Computed values

IGZO (space group P2/m, #10), complex of a Li dopant on a Zn site and a Si dopant on a Ga site, Ga and Zn ordered in rows, charge +1, spin 1/2, about C1 symmetry, nucleus: Si with 4 O at 1.64 to 1.68 Å, part of the defect, 5.08 Å from the atom with the most spin / r2SCAN on HSE06 geometries / Voronoi spin population of the atom 0.000 electrons
a-SiO₂ with 4.1 OH/nm², reaction O-H* + O-ZnMe* → (O)2Zn* + CH4 (later ligand exchange; following O-H* + ZnMe2 → O-ZnMe* + CH4; the grafted Zn is bonded to one O of the surface), 1.45 nm² slab cell / RPBE//r2SCAN+rVV10 (remark: not checked against measurements; one patch of a glass that a learned potential made) / reaction energy to infinitely separated products (best site among those sampled) -0.01 eV
ruthenium (space group Fm3̄m, #225), substitutional Nb on the Ru site at the (111) intrinsic stacking fault, relative to the bulk site / r2SCAN (VASP) (remark: not checked against measurements) / relative energy of the site with local hexagonal stacking at a distance of 1.1 Å from the middle of the fault 0.180 eV / site energy ΔE in a cubic (ABC) stacking environment, 3.2 Å from the central plane of the planar defect 0.040 eV / site energy ΔE in a cubic (ABC) stacking environment, 5.4 Å from the central plane of the planar defect -0.046 eV / site energy ΔE in a cubic (ABC) stacking environment, 9.8 Å from the central plane of the planar defect 0.005 eV
monoclinic hafnium oxide, migration of the S_O–v_O pair, path: the lowest for long-range travel within one plane, charge 0 / GGA-PBEsol (remark: a rival form or path lies close; not checked against measurements) / volume of migration, defined as +∂E_m/∂p 2.9 Å³ / ∂E_m/∂ε_biax in the (001) plane, tensile strain positive -74 meV/% / dE_m/dε (uniaxial stress ∥ [100], tensile ε > 0) -35 meV/%